{"formula": "wurtzite BeO", "sg": "P6_3mc", "case": "Pd interstitial defect", "xc": "DD-RSH-CAM", "remark": "a lower state may be missing; this method missed its lab check on levels", "ZPL energy for electron capture by the +1 charge state [eV]": 6.08, "reorganization energy for electron capture by the q = +1 defect [eV]": 1.55, "mean energy of the phonons coupled to electron capture by a center of charge +1 [meV]": 91, "classical barrier for electron capture by multiphonon emission at a center of charge +1 [eV]": 3.29, "emission peak energy for radiative electron capture in charge state +1 [eV]": 4.52, "luminescence band width at 300 K for capture of an electron by the defect with charge +1 [eV]": 0.91}
{"formula": "Al(CH3CH(CH2)CH3)2(CH2CHCH2) adsorbed on Al-terminated NiAl(100)", "xc": "rev-vdW-DF2", "nearest-neighbour distance from adsorbate Al to surface Al [angstrom]": 2.63, "d_min(C–Al), adsorbate C to surface Al [angstrom]": 2.02, "longest Al-C bond length in the adsorbate [angstrom]": 2.53, "longest carbon-carbon bond length in the adsorbate [angstrom]": 1.56}
{"formula": "atomic F adsorbed on Al-terminated Al3Ta(110) precovered with 2.9 C2H5 per nm²", "case": "1.4 nm² cell", "xc": "optB88-vdW//rev-vdW-DF2", "remark": "the same calculation in rev-vdW-DF2 missed its lab check on clean surfaces", "ΔE_ads (negative for stable adsorption) [eV]": -5.44, "adsorption energy difference from the bare surface (positive if weaker) [eV]": 0.15}
{"formula": "amorphous In-Zn oxide (In:Zn = 1:2)", "case": "O atom (bonded to 2 In and 2 Zn; to 2 In and 3 Zn without the defect; 1.97 Å from the defect) at interstitial H (charge +1; as a hydroxyl; nearest metals Zn at 2.5 Å, Zn at 2.5 Å, Zn at 2.7 Å, Zn at 2.7 Å and In at 2.8 Å)", "xc": "r²SCAN", "remark": "not checked against measurements; a learned potential made the glass; without the cell's charged background, about 0.2 eV higher per unit of positive charge; with the core hole its sign may differ", "O 1s binding energy shift in the initial-state approximation, relative to the O mean in the pristine film [eV]": 0.31, "O 1s binding energy shift in the initial-state approximation, relative to the same atom without the defect [eV]": 0.39}
{"formula": "NbAl3", "sg": "I4/mmm", "case": "Ge on Al's site, the lowest of the inequivalent sites", "xc": "optB86b-vdW on r2SCAN geometries", "remark": "not checked against measurements", "heat of solution of germanium (references: bulk Ge and bulk Al) [eV]": 0.39}
{"formula": "OsAl", "sg": "Pm-3m", "case": "In migration by the vacancy mechanism, on Al's site, paired with a vacancy of Al, rich limits set by the pure elements or spontaneous vacancies, ignoring other compounds", "xc": "RPBE on r2SCAN geometries", "remark": "the same calculation in r2SCAN missed its lab check; an upper bound; diffusion in real samples may be far faster", "E_a for diffusion, equilibrium c_v, Os-rich [eV]": 5.37, "E_a for diffusion, equilibrium c_v, Al-rich [eV]": 6.10}
{"formula": "CF3C(O)CC(CF3)O* dissociation to CF2C(O)CC(CF3)O* + F* at the (100) surface of rhodium", "xc": "rev-vdW-DF2", "breaking C-F bond distance at the TS [angstrom]": 1.89, "imaginary frequency of the transition state (magnitude, rigid slab) [cm^-1]": 389, "transition-state net Bader charge of the adsorbate [e]": -1.43, "ZPVE correction to the forward barrier height [eV]": -0.06}
{"formula": "CuCl on η2-CuAl(001), Al/Cu termination, axes chosen so that b < c < a", "xc": "r2SCAN+rVV10//rev-vdW-DF2", "remark": "the same calculation in rev-vdW-DF2 missed its lab check", "ΔE_ads (negative for stable adsorption) [eV]": -3.88, "formation energy with Cu(s), HCl(g) and H2(g) as reference states [eV]": -1.41}
{"formula": "the reaction HCHO* → HCO* + H* on Ru(0001) precovered with 1.9 (EtCp) per nm²", "case": "1.59 nm² cell", "xc": "RPBE//rev-vdW-DF2", "remark": "any barrier to entering the layer is left out", "E_TS − E(gas-phase reactant) [eV]": -0.13}
{"formula": "single Cr atom on freestanding 1H-phase MoSe2 monolayer with both Se atoms removed from each of two neighbouring columns", "case": "at the top of the penetration barrier", "xc": "r2SCAN+rVV10", "out-of-plane distance from the center plane of the sheet [angstrom]": 0.00, "net spin magnetization [μB]": 2, "nearest-neighbor Cr–Se distance [angstrom]": 2.76}
{"formula": "a-In–Ga–Zn–O with cation ratio In:Ga:Zn = 3:2:1", "case": "O atom (neighbours Ga at 1.81 Å (which has 4 O), In at 2.14 Å (6 O), In at 2.21 Å (5 O); 3.12 Å from the defect) at an O vacancy (charge 0; the missing O was bonded to 1 In, 1 Ga and 2 Zn; nearest metals Ga at 1.7 Å, Zn at 2.0 Å, In at 2.4 Å, Zn at 2.5 Å and Ga at 3.2 Å), broadening width 1 eV, energies corrected to reproduce the experimental peak in ZnO", "xc": "r2SCAN with half a core hole", "remark": "not checked against measurements; a learned potential made the glass", "cross section at the 1st of 3 maxima in the O K-edge NEXAFS spectrum [Mb]": 1.08, "O K-edge XAS peak cross-section (peak 2 of 3) [Mb]": 0.91, "photoabsorption cross-section σ at the 3rd of 3 O K-edge peaks [Mb]": 0.53}
{"formula": "6-cation-layer CeO2(111) slab (fluorite, Fm-3m) in vacuum", "case": "1×2, bare, 1 Hf for Ce per cell (102 Å²), dopants in the cation layer just beneath the outermost one", "xc": "r2SCAN+rVV10", "remark": "not checked against measurements", "solution energy (taking up monoclinic HfO2 and giving off fluorite CeO2) [eV per Hf]": 0.745, "dopant-induced shift in the vacuum-level step ΔE_vac (dopant side minus far side) [eV]": 0.00}